First-principles data

With r2SCAN+U, we obtain for thallium gallium neptunium bromide (TlGaNpBr6) [P42nm, tetragonal] an E_above_hull of 180 meV atom⁻¹ and a D_calc of 4.62 g cm⁻³. Calculations on intermetallic Y2PdAl8 [P4/mmm, tetragonal] with r²SCAN yield a C11 of 194 GPa, a C12 of 27.2 GPa, a C13 of 45.3 GPa, a C33 of 187 GPa, a C44 of 66.7 GPa and a C66 of 58.2 GPa. With r²SCAN, we obtain for ordered BaZn2Sn0.5Ge1.5 [P-4m2, tetragonal] a K_0 of 58 GPa. Calculations on terbium calcium oxyborate [Cm, monoclinic] with r²SCAN yield a K_0 of 110 GPa.